At the r2SCAN+rVV10 with HSE06 band edges level, F-43m CdS(110) on P-4m2 InGaAs2(100) [zincblende (110)] shows a valence offset (film less substrate) of -1.42 eV and a conduction offset (film less substrate) of 0.127 eV.

According to r2SCAN+rVV10 with HSE06 band edges, ferroelectric orthorhombic HfO2 (210)/monoclinic ScAl3N4 (010) [wurtzite (11-20)] has a valence offset (film less substrate) of -1.61 eV and a conduction offset (film less substrate) of -0.614 eV.

According to r2SCAN+rVV10 with HSE06 band edges, half-Heusler HoNiSb (110)/pyrochlore Ca2Ta2O7 (110) (remark: 4f levels left out) has a valence offset (film less substrate) of 3.34 eV and a conduction offset (film less substrate) of 0.0419 eV.

According to r2SCAN+rVV10 with HSE06 band edges, rhombohedral CuInO2 (01-12)/hexagonal GdInO3 (10-10) (remark: 4f levels left out) has a valence offset (film less substrate) of 1.72 eV and a conduction offset (film less substrate) of -0.133 eV.